Computed values

formula; space group; system; method; remark; isotropic HFCC of ²⁹Si [MHz]; anisotropic ²⁹Si hyperfine constant b (A∥ = a + 2b) [MHz]
diamond cubic silicon; Fd-3m; substitutional niobium atom, charge 0, spin 1/2, about D2d symmetry, nucleus: Si with 3 Si at 2.34 to 2.35 Å and 1 Nb at 2.51 Å, 2.51 Å from the atom with the most spin, mean of 4 alike; r²SCAN on HSE06 geometries; the isotropic part lacks core polarization; 27.5; 0.98